Within DD-PBE0, Cl on O's site in amorphous In-Ga-Zn oxide (In:Ga:Zn = 2:3:1) (at an O site originally bonded to Ga at 1.87 Å, Ga at 2.04 Å, In at 2.26 Å, In at 2.41 Å, Fermi level at the conduction band minimum, against ½Cl2 and ½O2) (remark: a learned potential made the glass; not checked against measurements; one site in one model; may include the glass's own relaxation) is found to have a formation energy (charge +1) of 2.48 eV and a formation energy (charge -1) of 3.27 eV. Within r2SCAN+rVV10, the (011) surface of monoclinic (P21/c) HfO2 (with water at a chemical potential of -1.0 eV from a free molecule's energy at 0 K, lowest termination found) (remark: this method missed its lab check) is found to have a surface energy of 1.11 J/m². An O atom (neighbours Ga at 1.89 Å (which has 5 O), Zn at 2.11 Å (5 O), In at 2.14 Å (5 O), In at 2.29 Å (5 O); 2.58 Å from the defect) at an O vacancy holding one H (charge +1; as H on metal; the missing O was bonded to 3 In and 1 Zn; nearest metals Zn at 1.8 Å, In at 2.2 Å, In at 2.3 Å, In at 2.5 Å and Zn at 3.0 Å) in non-crystalline InGaZnO4 was studied in r2SCAN ΔSCF (remark: not checked against measurements; a learned potential made the glass; without the cell's charged background, about 0.2 eV higher per unit of positive charge), where its core-level O 1s binding-energy shift (relative to its element's mean in the defect-free film) equals 0.25 eV. the CpMo(CO)2NO/CH3OH thermal ALD process for Mo on Mo(321) (doses: 10 Pa for 2 s then 100 Pa for 10 s, with 5 s purges) was studied in a mean-field microkinetic model on optB88-vdW//rev-vdW-DF2 (worse than guessing on published processes) (remark: this model missed its lab check; every site acts as a step edge in the model; the model has no sink for the precursor's carbon, so any that stays limits growth; saturation is unsure, as dense layers rebuild the surface; no growth of Mo, with solid C favoured; that may be false, as this functional puts deposition too far uphill; not yet steady), where its net Mo growth per cycle (200 °C) equals 0.00 atoms/nm². a single Mo interstitial in amorphous SiO2 containing one OH group for every six Si atoms (charge +2, mean over cells' lowest sites) was studied in r2SCAN (remark: the glass is a bond-switching model), where its Bader charge of Mo equals 1.89 e and its net spin moment equals 2.7 μB. The reaction O-H* + Hf(NMe2)4 → O-Hf(NMe2)3* + HNMe2 (Hf(NMe2)4 = tetrakis(dimethylamido)hafnium) at a full inhibitor layer of pivalic acid (bound by tBuCOOH + OH* → C5H9O2* + H2O; 2.8 per nm²) on OH-terminated amorphous SiO2 (4.1 OH nm⁻²) (1.45 nm² cell, gas at 10 Pa) was studied in transition-state theory on r2SCAN+rVV10 (remark: not checked against measurements; an unconfirmed saddle; one patch of a glass that a learned potential made; the slab has a lower form; with estimated vibrations), where its Arrhenius activation energy of the reaction from the adsorbed state (250 °C) equals 0.48 eV, its log10 of the prefactor of the reaction from the adsorbed state in s⁻¹ (250 °C) equals 7.8, its log10 of the rate constant of the reaction from the adsorbed state in s⁻¹ (250 °C) equals 3.1, its log10 of the reverse rate constant in s⁻¹ (250 °C) equals 9.3 and its log10 of the reaction probability per collision (250 °C) equals -10.1. gaseous Mo(O)H⁻ (quintet, anion of: hydridooxomolybdenum) was studied in ωB97X-D3(BJ) (remark: a ground state's spin is unsure), where its harmonic wavenumber (mode 1 of 3 in ascending order) equals 523 cm-1, its harmonic wavenumber (mode 2 of 3 in ascending order) equals 906 cm-1 and its harmonic wavenumber (mode 3 of 3 in ascending order) equals 1585 cm-1. The removal of one surface atom as SiCl(g) on 4H-SiC(0001), with one H on each top Si atom, after adsorbing 1.0 HCl per nm² (0.98 nm² cell) was studied in HSE06//r2SCAN+rVV10 (remark: not checked against measurements; a rebuilt layer, which a real surface needn't reach; an upper bound; on the hexagonally stacked one of this polytype's two terraces), where its removal energy (at the easiest site found, with any ligands taken from the surface) equals 9.36 eV. Within r2SCAN-D4//ωB97X-D3(BJ), the gas-phase dissociation Ru(dmae)2 → Ru(dmae) + dmae (dmae: 2-dimethylaminoethoxo) (remark: not checked against measurements; a ground state's spin is unsure) is found to have a bond dissociation energy at 0 K of 4.89 eV. tetragonal P42/nmc HfO2 with Ce substituting 3.12% of the cations (stress-free, one quasi-random Hf31CeO64 cell) was studied in HSE06 (remark: not checked against measurements), where its mean optical permittivity equals 4.51. Within PBEsol, the hcp Ru (11-24)[1-100] symmetrical tilt grain boundary containing Al (1.55 solute atoms per nm²) (remark: the same calculation in r2SCAN missed its lab check) is found to have a segregation energy from its most stable site in bulk Ru (negative if bound) (most stable site) of -0.59 eV. Within r2SCAN+rVV10, one H2 molecule in Si44O66 model of amorphous SiOₓ with x = 1.5 (remark: not checked against measurements; the glass is a bond-switching model) is found to have a solution energy at the lowest site (from the free gas, negative if bound, median over 5 cells) of -0.14 eV and a solution energy at the lowest site with zero-point energy (from the free gas, negative if bound, median over 5 cells) of -0.09 eV. Within RPBE at r2SCAN's lattice, O at an interstitial site in elemental silicon-I (charge 0, C2 symmetry, local vibrational mode: the highest of 2, an asymmetric Si-O-Si stretch) is found to have a harmonic wavenumber (64-site cell, one k-point) of 1074 cm-1. Within ωB97M-V/SMD//B3LYP-D4, the aqueous cleavage of the Ge-H bond of GeH(GeH3)2-H (a cluster model of germanium) by OH⁻ with N(CH3)4⁺ (3 further explicit waters, etchant at 1 mol/L, its parts already together, direct path with no adduct) (remark: this method missed its lab check) is found to have an electronic energy of the reactant complex relative to the separated reactants of -31.8 kJ/mol, an electronic energy of the intermediate relative to the separated reactants (with the bond broken and a new group on the center) of 51.0 kJ/mol, an electronic energy of the second transition state relative to the separated reactants (H transfer) of 62.2 kJ/mol and an electronic energy of the product complex relative to the separated reactants of -17.4 kJ/mol. A Ga atom (bonded to 5 O at 1.81 to 2.09 Å) in amorphous In-Ga-Zn oxide (In:Ga:Zn = 5:1:6) (defect-free, quenched sample 4) was studied in HSE06 on r2SCAN geometries (remark: such values missed their lab check; a learned potential made the glass), where its quadrupole coupling C_Q of ⁷¹Ga equals 10.9 MHz. Within HSE06 on r2SCAN geometries, an O atom (bonded to 1 In, 1 Ga and 2 Zn; 3.69 Å from the defect) at interstitial H (charge -1; as a hydroxyl; nearest metals Zn at 2.5 Å, In at 2.7 Å, Zn at 2.7 Å, In at 3.0 Å and Ga at 3.1 Å) in amorphous InGaZnO_x (In/Ga/Zn molar ratio 2/2/1) (remark: such values missed their lab check; a learned potential made the glass; metals trap two of the electrons, and in HSE06 such forms are almost never as stable as charge +1) is found to have a quadrupole coupling C_Q of ¹⁷O of 2.11 MHz. the Al adatom on Al-terminated D513 Cu2Al3(0001) (ideal cut) was studied in RPBE + transition-state theory with r2SCAN vibrations (remark: the same calculation in r2SCAN missed its lab check on pure metals' adatoms; another, rearranged cut of this plane is lower; this ideal face wouldn't be stable in equilibrium), where its log10 of the defect's own diffusion coefficient in cm²/s at 300 °C equals -7.7. an O vacancy near the interface of amorphous SiO2 on amorphous InGaZnO4 (model 2) (0.5 Å into the amorphous InGaZnO4 from interface 1, at a site bonded to 1 In + 1 Si + 1 Zn) was studied in HSE06 (remark: one site in one model; includes a wider rearrangement of the stack; not converged with the cell's size; a lower structure may be missing; this method missed its lab check), where its effective correlation energy U (charge +1) equals -0.57 eV. Within r2SCAN on HSE06 geometries, Al at the Si position in beta-trisilicon tetranitride in #176 (charge 0, spin 1/2, about Cs symmetry, nucleus: N with 3 Si at 1.74 to 1.76 Å, 2.82 Å from the atom with the most spin, mean of 2 alike) is found to have a quadrupole coupling eQVzz/h of ¹⁴N of -1.27 MHz and a net spin on the atom (in its Voronoi cell) of 0.114 electrons. Within harmonic transition-state theory on r2SCAN+rVV10//rev-vdW-DF2, the dissociation of adsorbed SiCl3N(CH3)2 into adsorbed N(CH3)2 and SiCl3 on Si-terminated C49 TiSi2(021) (lattice parameters a < c < b) (remark: the same calculation in rev-vdW-DF2 missed its lab check on barriers; only an estimate, as no saddle converged) is found to have a log10 of the forward rate constant in s⁻¹ (200 °C) of -6.1, a log10 of the forward rate constant in s⁻¹ (300 °C) of -2.8, a log10 of the forward rate constant in s⁻¹ (400 °C) of -0.5, a log10 of the backward rate constant in s⁻¹ (300 °C, per site at unit coverages) of -9.8 and a log10 of the reaction probability per collision from the gas (300 °C) of -14.8. Within PBEsol, carbon segregated at the Mo(110)∥Si-terminated 3C-SiC(111) coincidence interface (one solute atom per 0.84 nm², matched at 6:5 surface cells, rotated by 19.5°, SiC strained by 2.3% and 0.2%) (remark: not checked against measurements; an idealized interface, with no sites tried inside the SiC) is found to have a segregation energy from an interstitial site in bulk Mo (negative if bound) (most stable site) of -1.55 eV. migration of the O atom deeper into Rh at its (111) surface (1.8 O atoms/nm², from its most stable site on the surface to that up to 2.15 Å deep) was studied in RPBE on rescaled rev-vdW-DF2 geometries, where its overall barrier (without zero-point energy) equals 3.37 eV. Within r2SCAN, Mg and Zr co-doped wurtzite GaN (16.7% and 16.7% of cation sites, respectively) ((0001) film at +2% biaxial strain, one quasi-random Ga32Mg8Zr8N48 cell, single domain) (remark: the same calculation in r2SCAN+rVV10 missed its lab check) is found to have a piezoelectric constant d33,f of a clamped film (along its normal) of 11.18 pm/V. an N dangling bond (backed by three Ga) with O in place of the N near the interface of SiO2 on the polar faces of GaN (1.0 Å into the GaN from interface 2, the N face, (000-1), of GaN against SiO2) was studied in HISS (remark: one site in one model; not checked against measurements), where its passivation reaction energy (negative if exothermic) exchanging atoms with O2 molecules and N2 molecules (Fermi level at mid-gap of GaN) equals -4.38 eV.